DFT results

According to r2SCAN, Y4Mg6Si3Ge (P1) has a volume of 22.2 Å^3/atom.

At the r²SCAN+D3(BJ) level, Ga₃AlBAs₅ (Cm) shows a volume of 20.5 Å^3/atom.

According to PBEsol, InCu₃O₂ (Cmce) has a volume of 15.5 Å^3/atom.

At the PBEsol level, CsGeSbBr₆ (P312) shows a volume of 40.0 Å^3/atom.

According to PET-OMat-S (machine-learned potential), BaIrAl₂In₂ (Pmc2₁) has a volume of 24.0 Å^3/atom.

At the HSE06 level, AgGe₂As₃ (Cc) shows a volume of 23.9 Å^3/atom.

At the r2SCAN level, Ti₂TaGe₆ (C222) shows a volume of 15.8 Å^3/atom.

According to r2SCAN, Nb₁₁Mo (Cmmm) has a volume of 17.8 Å^3/atom.